Simulation summary

Calculations on Se substituting for P (next to 2 Ga and 2 In) in In3GaP4 (Amm2) (25% Se) with WC yield a calculated electronic gap between occupied and empty levels of 0.000 eV.